At the PET-OMat-S (machine-learned potential) level, the lutetium scandium oxide LuScO$_3$ in R3m (+3% uniaxial strain parallel to [0001]) shows a lowest optical phonon at the zone centre (negative if imaginary) of 111.1 cm⁻¹. According to PBE, HfSiC$_2$ in P3m1 ((11$\bar{2}$0)-plane biaxial strain: -1.5%) has a lowest optical phonon at the zone centre (negative if imaginary) of 25.62 cm⁻¹. At the RPBE+D3 level, ordered K$_{0.5}$Na$_{0.5}$H in P4/mmm shows a lowest optical phonon at the zone centre (negative if imaginary) of -129.7 cm⁻¹. At the PBE level, V2MnCoBi2 in R3m shows a lowest optical phonon at the zone centre (negative if imaginary) of 83.07 cm⁻¹. At the GFN1-xTB (tight binding) level, the lithium silver chloride LiAg$_3$Cl$_4$ in P$\bar{4}$3m shows a lowest optical phonon at the zone centre (negative if imaginary) of 39.15 cm⁻¹. According to PET-MAD-S 1.6 (machine-learned potential), ordered CsCl$_{0.25}$Br$_{0.75}$ in Cmmm has a lowest optical phonon at the zone centre (negative if imaginary) of 37.75 cm⁻¹. According to PET-MAD-S 1.6 (machine-learned potential), NbTaP$_2$O$_{10}$ in Pm has a lowest optical phonon at the zone centre (negative if imaginary) of -479.9 cm⁻¹. At the LDA level, CdI2-type MgI$_2$ shows a lowest optical phonon at the zone centre (negative if imaginary) of 68.49 cm⁻¹. At the PBEsol level, HfTaN2 in P-6m2 (on the lattice of HfWN2) shows a lowest optical phonon at the zone centre (negative if imaginary) of 129.5 cm⁻¹. According to MACE-MPA-0 (machine-learned potential), half-Heusler LuNiSb in F-43m (+3.6% biaxial strain in the (111) plane, other dimensions held) has a lowest optical phonon at the zone centre (negative if imaginary) of 132.5 cm⁻¹. At the SevenNet-0+D3(BJ) (machine-learned potential) level, Mg$_2$PBr in R3m shows a lowest optical phonon at the zone centre (negative if imaginary) of 42.40 cm⁻¹. According to PET-OMAD-S (machine-learned potential), ordered TaSi$_{1.5}$Ge$_{0.5}$ in Amm2 has a lowest optical phonon at the zone centre (negative if imaginary) of 125.8 cm⁻¹. At the GFN1-xTB (tight binding) level, WZrSe$_2$S$_2$ in P3m1 (remark: doubtful: it relaxed to a cell whose proportions differ from the given one's by over 8%) shows a lowest optical phonon at the zone centre (negative if imaginary) of 21.39 cm⁻¹. According to SevenNet-0 (machine-learned potential), Au$_2$In$_2$O$_3$S$_3$ in C2 has a lowest optical phonon at the zone centre (negative if imaginary) of 30.05 cm⁻¹. According to PBEsol, GaAlPAs in Pmc2$_1$ (at 0.5 GPa) has a lowest optical phonon at the zone centre (negative if imaginary) of 67.78 cm⁻¹. According to r²SCAN, CsGeCl$_3$ in Pm$\bar{3}$m (lattice fixed to that of CsGeBr$_3$) has a lowest optical phonon at the zone centre (negative if imaginary) of -206.1 cm⁻¹.